Computed values

* Lu$_3$BO$_6$ (Cmc2$_1$, No. 36): PBE0 magnetic moment 0.0 μB per atom